| formula | space group | method | result |
|---|---|---|---|
| Cu4Au3Zn4 | Immm | r2SCAN meta-GGA | Cu–Zn nearest-neighbor distance 2.53 Å; Au–Zn nearest-neighbor distance 2.71 Å |
| C14H8Br2N2O2Re | P-1 | r2SCAN+rVV10 shifted to the HSE06 gap | 589 nm refractive index for polarization 39° off the c-axis 1.81; refractive index at 589 nm nearly normal to the ac plane 2.29; real part of the refractive index at 589 nm with the electric field 29° off the a axis 2.38 |